Computed values

| compound | system | method | remark | result |
|---|---|---|---|---|
| GaS multilayer (N = 4) with stacking sequence (AbbA)(BccB)(AbbA)(BaaB) | anion positions in capital letters, lowest atomic plane first | optB86b-vdW | not checked against measurements | mean electrostatic potential at layer 2's atoms minus layer 1's (from the bottom) -8.2 mV; mean electrostatic potential at layer 3's atoms minus layer 2's (from the bottom) 16.0 mV; mean electrostatic potential at layer 4's atoms minus layer 3's (from the bottom) -6.8 mV |
| 5L MoSe2 with AbA-BcB-CaC-AbA-CaC stacking | anion positions in capital letters, lowest atomic plane first | DFT-LDA | not checked against measurements | mean electrostatic potential at layer 2's atoms minus layer 1's (from the bottom) -53.7 mV; mean electrostatic potential at layer 3's atoms minus layer 2's (from the bottom) -68.8 mV; mean electrostatic potential at layer 4's atoms minus layer 3's (from the bottom) -64.4 mV; mean electrostatic potential at layer 5's atoms minus layer 4's (from the bottom) 49.7 mV |
| 6-layer stack of WSe2 in AbA BcB CaC AbA BcB AbA stacking | anion positions in capital letters, lowest atomic plane first | r²SCAN+rVV10 | not checked against measurements | mean electrostatic potential at layer 2's atoms minus layer 1's (from the bottom) -40.1 mV; electron transfer upward from layer 1 to layer 2 1.34 ×10¹² cm⁻²; mean electrostatic potential at layer 3's atoms minus layer 2's (from the bottom) -48.6 mV; electron transfer upward from layer 2 to layer 3 1.45 ×10¹² cm⁻²; mean electrostatic potential at layer 4's atoms minus layer 3's (from the bottom) -49.0 mV; electron transfer upward from layer 3 to layer 4 1.45 ×10¹² cm⁻² |
| stack of α-In2Se3 (fourfold side up), α-In2Se3 (fourfold side down) and α-In2Se3 (fourfold side down) (bottom to top) in AcBbA CaAbC BcCaB stacking | anion positions in capital letters, lowest atomic plane first | rev-vdW-DF2 | not checked against measurements; rough, as the gap is nearly or fully closed | mean electrostatic potential at layer 2's atoms minus layer 1's (from the bottom) 174.7 mV; mean electrostatic potential at layer 3's atoms minus layer 2's (from the bottom) -769.1 mV |
| 6-layer MoS2 with stacking order AbA-CaC-AbA-BcB-AbA-BcB | anion positions in capital letters, lowest atomic plane first | rev-vdW-DF2 | not checked against measurements | mean electrostatic potential at layer 2's atoms minus layer 1's (from the bottom) 70.5 mV; mean electrostatic potential at layer 3's atoms minus layer 2's (from the bottom) -62.1 mV; mean electrostatic potential at layer 4's atoms minus layer 3's (from the bottom) -61.7 mV; mean electrostatic potential at layer 5's atoms minus layer 4's (from the bottom) 60.3 mV; mean electrostatic potential at layer 6's atoms minus layer 5's (from the bottom) -70.4 mV |
| 6-layer stack of BN in Ab Bc Ab Ca Bc Ca stacking | anion positions in capital letters, lowest atomic plane first | HSE06 on r²SCAN+rVV10 geometries | not checked against measurements | mean electrostatic potential at layer 2's atoms minus layer 1's (from the bottom) 130.7 mV; mean electrostatic potential at layer 3's atoms minus layer 2's (from the bottom) -113.1 mV; mean electrostatic potential at layer 4's atoms minus layer 3's (from the bottom) -118.5 mV; mean electrostatic potential at layer 5's atoms minus layer 4's (from the bottom) -116.3 mV; mean electrostatic potential at layer 6's atoms minus layer 5's (from the bottom) 87.3 mV |
| a 5-layer stack of H-MoTe2 in AbA BcB CaC BcB AbA stacking | sites lettered from the bottom, anions in capitals | r²SCAN+rVV10 | not checked against measurements | mean electrostatic potential at layer 2's atoms minus layer 1's (from the bottom) -45.0 mV; electron transfer upward from layer 1 to layer 2 1.45 ×10¹² cm⁻²; mean electrostatic potential at layer 3's atoms minus layer 2's (from the bottom) -50.2 mV; electron transfer upward from layer 2 to layer 3 1.57 ×10¹² cm⁻²; mean electrostatic potential at layer 4's atoms minus layer 3's (from the bottom) 50.2 mV; electron transfer upward from layer 3 to layer 4 -1.57 ×10¹² cm⁻² |
| 4-layer GaSe stack in AbbA BccB CaaC AccA stacking order | anion positions in capital letters, lowest atomic plane first | rev-vdW-DF2 | not checked against measurements | mean electrostatic potential at layer 2's atoms minus layer 1's (from the bottom) -12.1 mV; mean electrostatic potential at layer 3's atoms minus layer 2's (from the bottom) -24.5 mV; mean electrostatic potential at layer 4's atoms minus layer 3's (from the bottom) -11.2 mV |